Sn6SiC in P3m1, #156, (0001)-plane biaxial strain: +1.5%, cell clamped out of plane
functional: DFT (PBEsol)
remark: without LO-TO splitting
top optical phonon: 516 cm⁻¹

MnCoSi4 in P4/mmm, #123
functional: HSE06 hybrid DFT
remark: without LO-TO splitting
top optical phonon: 525 cm⁻¹

Pb3SnS4 in C2/m, #12, +1.5% (001) biaxial strain
functional: r2SCAN meta-GGA
remark: without LO-TO splitting
top optical phonon: 230 cm⁻¹

Al3InPAsSb2 in Amm2, #38
functional: DFT (PBEsol)
remark: without LO-TO splitting
top optical phonon: 380 cm⁻¹

Ba2MgS3 in Immm, #71
functional: DFT (PBEsol)
remark: without LO-TO splitting
top optical phonon: 256 cm⁻¹

MoNi in P4/nmm, #129, in the unit cell of TaNi
functional: PET-OMat-S (machine-learned potential)
remark: without LO-TO splitting
top optical phonon: 184 cm⁻¹

RhRuAl2 in Fm-3m, #225, in the unit cell of RhCoAl2
functional: BEEF-vdW
remark: without LO-TO splitting
top optical phonon: 368 cm⁻¹

LuAlCO in P63mc, #186
functional: PET-MAD-S 1.6 (machine-learned potential)
remark: without LO-TO splitting
top optical phonon: 748 cm⁻¹

pyrochlore Lu2Hf2O7 in Fd-3m, #227
functional: r²SCAN+D3(BJ)
remark: without LO-TO splitting
top optical phonon: 817 cm⁻¹

Sr2SnI6 in C2/m, #12
functional: rVV10
remark: without LO-TO splitting
top optical phonon: 142 cm⁻¹

AuGeSb in P213, #198, in the unit cell of AuSnSb
functional: r2SCAN meta-GGA
remark: without LO-TO splitting
top optical phonon: 169 cm⁻¹

InSbS3 in Cmc21, on the lattice of InAsS3
functional: MACE-MPA-0+D3(BJ) (machine-learned potential)
remark: without LO-TO splitting
top optical phonon: 327 cm⁻¹

PbAt2 in P63mc, #186, [11-20] axis strained uniaxially by +1.2%
functional: rVV10
remark: without LO-TO splitting
top optical phonon: 105 cm⁻¹

Li4OBr2 in I4/mmm, +0.75% uniaxial strain along [110]
functional: PET-MAD-S 1.6 (machine-learned potential)
remark: without LO-TO splitting
top optical phonon: 535 cm⁻¹

NbTi2 in Fd-3m, #227
functional: DFT (PBEsol)
remark: without LO-TO splitting
top optical phonon: 347 cm⁻¹

LiPt2Au9 in P-3m1
functional: r2SCAN meta-GGA
remark: without LO-TO splitting
top optical phonon: 271 cm⁻¹